formula  symmetry  method  net magnetic moment μ [μ_B/atom]
Na3AgCu2O6  C2/m  r2SCAN+rVV10  0.0